Computed values

[HSEsol] tetragonal Ti₃MoRu₃Co (P4mm, tetragonal), +3% isotropic strain within the (100) plane (remark: doubtful): energy relative to the unstrained cell = 35.97 meV/atom, mean in-plane stress, positive in tension = 13.30 GPa
[GW (G0W0 from HSE06)] orthorhombic Cs₂SnBrCl₃I₂ (Aem2, orthorhombic): calculated band gap = 3.49 eV